- gaseous IrCp(py), name: (cyclopentadienyl)(pyridine)iridium: r2SCAN-D4//ωB97X-D3(BJ) (remark: not checked against measurements) vertical ionization energy 7.23 eV, adiabatic ionization energy (the cation is rearranged) 6.64 eV
- baddeleyite (ZrO2), molybdenum-for-zirconium substitution, spin-polarized, total moment 2 μB at charge state 0 and 3 μB at charge state -1: HSE06 hybrid DFT (remark: the host also self-traps holes; from an extrapolated curve; such barriers missed their lab check, and real ones can be far lower) classical capture barrier from the configuration-coordinate curves (hole capture at charge -1) 2.01 eV
- complexation of aqueous [MoO2(C2H3O2)(OH)(H2O)2] by C2H4O2 to form [MoO2(C2H3O2)(C2H4O2)(OH)(H2O)] with loss of H2O, ligand, in any protonation state: acetate: LC-ωPBE-D3(BJ)/SMD//B3LYP-D4 with no outer waters (remark: not checked against measurements, and ωB97M-V/SMD's mean absolute error on binding constants is 8.1 log units) log10 of the equilibrium constant at 25 °C -1.1
- gas-phase dissociation Si(CH2Ph)F3⁻ → Si(CH2Ph)F2⁻ + F: ωB97M-V//ωB97X-D3(BJ) (remark: not checked against measurements; the ion is at best metastable) dissociation energy at 0 K 4.35 eV
- Pt(111) surface carrying 3.7 adsorbed bromine atoms per nm², with no termination before adsorption, reaction Br(g) → Br(surface), surface area of 0.80 nm² per cell: RPBE//r2SCAN+rVV10 (remark: r2SCAN+rVV10 missed its lab check; r2SCAN+rVV10's magnetism here may be an artefact) mean reaction energy (from zero up to this coverage) -1.97 eV
- protolysis reaction Zn(C2H5)2(g) + (CH3)2NNH2(g) → Zn(CH3N(CH3)NH)(C2H5)(g) + C2H6(g): PW6B95-D3(BJ)//ωB97X-D3(BJ) (remark: the same calculation in ωB97M-V missed its lab check on activation energies) activation enthalpy at 298 K (from separated reactants, singlet path) 91.9 kJ/mol
- the reaction TaBr5* + AlCl3* → AlBrCl3* + TaBr4* on Al-terminated Al3Ta(110): harmonic transition-state theory on RPBE//rev-vdW-DF2 (remark: close to its periodic image, so may depend on the cell's size; further bonds break past the saddle) log10 of the forward rate constant in s⁻¹ (200 °C, per site at unit coverages) 2.8, log10 of the forward rate constant in s⁻¹ (300 °C, per site at unit coverages) 4.4, log10 of the forward rate constant in s⁻¹ (400 °C, per site at unit coverages) 5.5, log10 of the backward rate constant in s⁻¹ (300 °C, per site at unit coverages) -2.0
- dissociation of adsorbed N2H4 into 2 adsorbed NH2 on Ir(111) with 3.9 preadsorbed NH per nm², in-plane cell area 1.03 nm²: optB88-vdW//rev-vdW-DF2 (remark: the same calculation in rev-vdW-DF2 missed its lab check on clean surfaces' barriers; the layer has a lower arrangement that the search missed; the search may have missed a lower arrangement of the layer) activation barrier from the adsorbed reactant 0.40 eV, reverse activation barrier from the separately adsorbed products 1.18 eV, energy of the transition state less that on the clean surface, both relative to the gas 0.64 eV